Computed values

Within r²SCAN+rVV10 shifted to the HSE06 gap, C3H9Cl4SSb (C2/c) is found to have an absorption threshold for vertical transitions at α = 1 μm⁻¹ of 3.79 eV, a calculated absorption edge offset above Eg of 0.00 eV, an absorption threshold for vertical transitions at α = 10 μm⁻¹ of 3.84 eV, a direct-transition absorption coefficient α(589 nm) of 0.00 per μm and a maximum theoretical PV efficiency for a 0.5-micrometer-thick absorber (direct absorption only) of 0.3 %. PtNaRbH6 (P312) was studied in r²SCAN shifted to the HSE06 gap, where its absorption threshold for vertical transitions at α = 1 μm⁻¹ equals 5.52 eV, its calculated absorption edge offset above Eg equals 0.50 eV, its absorption threshold for vertical transitions at α = 10 μm⁻¹ equals 5.77 eV, its direct-transition absorption coefficient α(589 nm) equals 0.00 per μm and its maximum theoretical PV efficiency for a 0.5-micrometer-thick absorber (direct absorption only) equals 0.0 %. KH3P2O6 (P21/c) was studied in r²SCAN shifted to the HSE06 gap, where its absorption threshold for vertical transitions at α = 1 μm⁻¹ equals 7.43 eV, its calculated absorption edge offset above Eg equals 0.08 eV, its absorption threshold for vertical transitions at α = 10 μm⁻¹ equals 7.53 eV, its direct-transition absorption coefficient α(589 nm) equals 0.00 per μm and its maximum theoretical PV efficiency for a 0.5-micrometer-thick absorber (direct absorption only) equals 0.0 %. thallium formate (TlHCO2) (Pnna) was studied in r²SCAN shifted to the HSE06 gap, where its absorption threshold for vertical transitions at α = 1 μm⁻¹ equals 4.43 eV, its calculated absorption edge offset above Eg equals 0.01 eV, its absorption threshold for vertical transitions at α = 10 μm⁻¹ equals 4.75 eV, its direct-transition absorption coefficient α(589 nm) equals 0.00 per μm and its maximum theoretical PV efficiency for a 0.5-micrometer-thick absorber (direct absorption only) equals 0.0 %. Within r²SCAN+rVV10 shifted to the HSE06 gap, AgKClF (P6_3mc) is found to have an absorption threshold for vertical transitions at α = 1 μm⁻¹ of 3.58 eV, a calculated absorption edge offset above Eg of 0.03 eV, an absorption threshold for vertical transitions at α = 10 μm⁻¹ of 6.52 eV, a direct-transition absorption coefficient α(589 nm) of 0.00 per μm and a maximum theoretical PV efficiency for a 0.5-micrometer-thick absorber (direct absorption only) of 0.9 %. Ba2O2F2 (C2/m) was studied in r²SCAN shifted to the HSE06 gap, where its absorption threshold for vertical transitions at α = 1 μm⁻¹ equals 4.99 eV, its calculated absorption edge offset above Eg equals 0.10 eV, its absorption threshold for vertical transitions at α = 10 μm⁻¹ equals 6.51 eV, its direct-transition absorption coefficient α(589 nm) equals 0.00 per μm and its maximum theoretical PV efficiency for a 0.5-micrometer-thick absorber (direct absorption only) equals 0.0 %. Within r²SCAN+rVV10 shifted to the HSE06 gap, C16H10F10KNO (P-1) is found to have an absorption threshold for vertical transitions at α = 1 μm⁻¹ of 4.00 eV, a calculated absorption edge offset above Eg of 0.44 eV, an absorption threshold for vertical transitions at α = 10 μm⁻¹ of 4.34 eV, a direct-transition absorption coefficient α(589 nm) of 0.00 per μm and a maximum theoretical PV efficiency for a 0.5-micrometer-thick absorber (direct absorption only) of 0.2 %. CoAgFr2F6 (Immm) was studied in r²SCAN+U shifted to the HSE06 gap, where its absorption threshold for vertical transitions at α = 1 μm⁻¹ equals 2.89 eV, its calculated absorption edge offset above Eg equals 0.03 eV, its absorption threshold for vertical transitions at α = 10 μm⁻¹ equals 2.95 eV, its direct-transition absorption coefficient α(589 nm) equals 0.00 per μm and its maximum theoretical PV efficiency for a 0.5-micrometer-thick absorber (direct absorption only) equals 5.3 %. rubidium tetrafluoroaluminate (RbAlF4) (P4/mmm) was studied in r²SCAN shifted to the HSE06 gap, where its absorption threshold for vertical transitions at α = 1 μm⁻¹ equals 9.85 eV, its calculated absorption edge offset above Eg equals 0.45 eV, its absorption threshold for vertical transitions at α = 10 μm⁻¹ equals 10.69 eV, its direct-transition absorption coefficient α(589 nm) equals 0.00 per μm and its maximum theoretical PV efficiency for a 0.5-micrometer-thick absorber (direct absorption only) equals 0.0 %. CoRaCl4 (I4_1/amd) was studied in r²SCAN+U+rVV10 shifted to the HSE06 gap, where its absorption threshold for vertical transitions at α = 1 μm⁻¹ equals 4.81 eV, its calculated absorption edge offset above Eg equals 0.03 eV, its absorption threshold for vertical transitions at α = 10 μm⁻¹ equals 4.90 eV, its direct-transition absorption coefficient α(589 nm) equals 0.00 per μm and its maximum theoretical PV efficiency for a 0.5-micrometer-thick absorber (direct absorption only) equals 0.0 %. Within r²SCAN+rVV10 shifted to the HSE06 gap, Fr2(OH)Br (P21/m) is found to have an absorption threshold for vertical transitions at α = 1 μm⁻¹ of 4.77 eV, a calculated absorption edge offset above Eg of 0.43 eV, an absorption threshold for vertical transitions at α = 10 μm⁻¹ of 5.93 eV, a direct-transition absorption coefficient α(589 nm) of 0.00 per μm and a maximum theoretical PV efficiency for a 0.5-micrometer-thick absorber (direct absorption only) of 0.0 %. PtAgRbF6 (P312) was studied in r²SCAN shifted to the HSE06 gap, where its absorption threshold for vertical transitions at α = 1 μm⁻¹ equals 4.35 eV, its calculated absorption edge offset above Eg equals 0.02 eV, its absorption threshold for vertical transitions at α = 10 μm⁻¹ equals 4.39 eV, its direct-transition absorption coefficient α(589 nm) equals 0.00 per μm and its maximum theoretical PV efficiency for a 0.5-micrometer-thick absorber (direct absorption only) equals 0.0 %. Within r²SCAN shifted to the HSE06 gap, PbS3O10 (Pbcn) is found to have an absorption threshold for vertical transitions at α = 1 μm⁻¹ of 6.78 eV, a calculated absorption edge offset above Eg of 0.06 eV, an absorption threshold for vertical transitions at α = 10 μm⁻¹ of 7.02 eV, a direct-transition absorption coefficient α(589 nm) of 0.00 per μm and a maximum theoretical PV efficiency for a 0.5-micrometer-thick absorber (direct absorption only) of 0.0 %. Zn2K2RbF7 (I4/mmm) was studied in r²SCAN shifted to the HSE06 gap, where its absorption threshold for vertical transitions at α = 1 μm⁻¹ equals 8.03 eV, its calculated absorption edge offset above Eg equals 1.37 eV, its absorption threshold for vertical transitions at α = 10 μm⁻¹ equals 8.35 eV, its direct-transition absorption coefficient α(589 nm) equals 0.00 per μm and its maximum theoretical PV efficiency for a 0.5-micrometer-thick absorber (direct absorption only) equals 0.0 %. MgVF6 (P-1) was studied in r²SCAN+U shifted to the HSE06 gap, where its absorption threshold for vertical transitions at α = 1 μm⁻¹ equals 3.36 eV, its calculated absorption edge offset above Eg equals 0.05 eV, its absorption threshold for vertical transitions at α = 10 μm⁻¹ equals 6.19 eV, its direct-transition absorption coefficient α(589 nm) equals 0.00 per μm and its maximum theoretical PV efficiency for a 0.5-micrometer-thick absorber (direct absorption only) equals 1.0 %. AgCuHg2F8 (P-1) was studied in r²SCAN shifted to the HSE06 gap, where its absorption threshold for vertical transitions at α = 1 μm⁻¹ equals 2.94 eV, its calculated absorption edge offset above Eg equals 0.27 eV, its absorption threshold for vertical transitions at α = 10 μm⁻¹ equals 2.94 eV, its direct-transition absorption coefficient α(589 nm) equals 0.00 per μm and its maximum theoretical PV efficiency for a 0.5-micrometer-thick absorber (direct absorption only) equals 4.6 %. Within r²SCAN+U+rVV10 shifted to the HSE06 gap, Mn2CdBr6 (P-31m) is found to have an absorption threshold for vertical transitions at α = 1 μm⁻¹ of 4.69 eV, a calculated absorption edge offset above Eg of 0.64 eV, an absorption threshold for vertical transitions at α = 10 μm⁻¹ of 5.04 eV, a direct-transition absorption coefficient α(589 nm) of 0.00 per μm and a maximum theoretical PV efficiency for a 0.5-micrometer-thick absorber (direct absorption only) of 0.0 %. GdKO2 (R-3m) was studied in r²SCAN shifted to the HSE06 gap, where its absorption threshold for vertical transitions at α = 1 μm⁻¹ equals 5.50 eV, its calculated absorption edge offset above Eg equals 0.13 eV, its absorption threshold for vertical transitions at α = 10 μm⁻¹ equals 5.73 eV, its direct-transition absorption coefficient α(589 nm) equals 0.00 per μm and its maximum theoretical PV efficiency for a 0.5-micrometer-thick absorber (direct absorption only) equals 0.0 %. Within r²SCAN+U shifted to the HSE06 gap, CrHgTlF6 (P312) is found to have an absorption threshold for vertical transitions at α = 1 μm⁻¹ of 4.26 eV, a calculated absorption edge offset above Eg of 0.29 eV, an absorption threshold for vertical transitions at α = 10 μm⁻¹ of 4.43 eV, a direct-transition absorption coefficient α(589 nm) of 0.00 per μm and a maximum theoretical PV efficiency for a 0.5-micrometer-thick absorber (direct absorption only) of 0.0 %. Within r²SCAN+U shifted to the HSE06 gap, CrGaZnO4 (Imma) is found to have an absorption threshold for vertical transitions at α = 1 μm⁻¹ of 4.99 eV, a calculated absorption edge offset above Eg of 0.61 eV, an absorption threshold for vertical transitions at α = 10 μm⁻¹ of 5.49 eV, a direct-transition absorption coefficient α(589 nm) of 0.00 per μm and a maximum theoretical PV efficiency for a 0.5-micrometer-thick absorber (direct absorption only) of 0.0 %. Within r²SCAN+U+rVV10 shifted to the HSE06 gap, MnRb2GeI6 (P1) is found to have an absorption threshold for vertical transitions at α = 1 μm⁻¹ of 3.32 eV, a calculated absorption edge offset above Eg of 0.20 eV, an absorption threshold for vertical transitions at α = 10 μm⁻¹ of 3.42 eV, a direct-transition absorption coefficient α(589 nm) of 0.00 per μm and a maximum theoretical PV efficiency for a 0.5-micrometer-thick absorber (direct absorption only) of 2.0 %. Within r²SCAN+U shifted to the HSE06 gap, FeSrLiF6 (P2_1/c) is found to have an absorption threshold for vertical transitions at α = 1 μm⁻¹ of 6.24 eV, a calculated absorption edge offset above Eg of 0.86 eV, an absorption threshold for vertical transitions at α = 10 μm⁻¹ of 6.30 eV, a direct-transition absorption coefficient α(589 nm) of 0.00 per μm and a maximum theoretical PV efficiency for a 0.5-micrometer-thick absorber (direct absorption only) of 0.0 %. Within r²SCAN shifted to the HSE06 gap, CuLiK2H4 (Fddd) is found to have an absorption threshold for vertical transitions at α = 1 μm⁻¹ of 3.52 eV, a calculated absorption edge offset above Eg of 0.39 eV, an absorption threshold for vertical transitions at α = 10 μm⁻¹ of 3.90 eV, a direct-transition absorption coefficient α(589 nm) of 0.00 per μm and a maximum theoretical PV efficiency for a 0.5-micrometer-thick absorber (direct absorption only) of 1.2 %. Within r²SCAN shifted to the HSE06 gap, strontium hexafluorozirconate (SrZrF6) (R-3m) is found to have an absorption threshold for vertical transitions at α = 1 μm⁻¹ of 8.81 eV, a calculated absorption edge offset above Eg of 0.20 eV, an absorption threshold for vertical transitions at α = 10 μm⁻¹ of 8.93 eV, a direct-transition absorption coefficient α(589 nm) of 0.00 per μm and a maximum theoretical PV efficiency for a 0.5-micrometer-thick absorber (direct absorption only) of 0.0 %.